Calculated properties

formula & symmetry & theory & result \\
\hline
triclinic C9H7CrO3 & #2 & HSE & calculated smallest direct gap 3.05 eV; calculated Eg^SOC 3.01 eV \\
triclinic C16H36Ag2N8O8 & #2 & r2SCAN+rVV10 & calculated smallest direct gap 3.79 eV \\